Computed values

## hydroxylated α-cristobalite SiO2(101) (single silanols, 4.9 OH/nm²), reaction O-W(NtBu)2(NMe2)* + H2S → O-W(NtBu)2(SH)* + HNMe2 (co-reactant's ligand exchange; following O-H* + W(NtBu)2(NMe2)2 → O-W(NtBu)2(NMe2)* + HNMe2; the grafted W is bonded to one O of the surface), simulation cell of area 1.63 nm²
HSE06-D3(BJ)//r2SCAN+rVV10 results
lowest unoccupied level of the slab (after the step, with any gaseous product gone, relative to vacuum): -2.05 eV

## β-Si3N4(0001) with 6.0 F and 6.0 NH per nm², etch step (*N)SiF3 + COF2(g) → *N(COF) + SiF4(g) (COF2 breaking the last Si-N back bond; once the site has reacted with 2 HF), 1.50 nm² cell
HSE06-D3(BJ)//r2SCAN+rVV10 results
remark: one edge is a state of the slab's back
lowest unoccupied level of the slab (after the step, with any gaseous product gone, relative to vacuum): -2.17 eV

## H-terminated 4H-SiC(11-20), reaction Al(CH3)3(g) + H* → Al(CH3)2* + CH4(g) (exchange with a surface group; the two bonds swap partners) at a surface Si atom, simulation cell of area 1.07 nm²
r2SCAN+rVV10 results
remark: its k-points omit Γ, so the gap may be too wide
lowest unoccupied level of the slab (after the step, with any gaseous product gone, relative to vacuum): -1.93 eV

## GaP(110), otherwise clean, reaction AsH3(g) + Cl* → AsH2* + HCl(g) (exchange with a surface group; the molecule's H atom bonds to the surface group's Cl atom, and the rest of the molecule stays on the surface) at a surface Ga atom, with H bonded to a neighboring P, cell area 1.25 nm²
HSE06-D3(BJ)//r2SCAN+rVV10 results
remark: its k-points omit Γ, so the gap may be too wide
lowest unoccupied level of the slab (after the step, with any gaseous product gone, relative to vacuum): -3.76 eV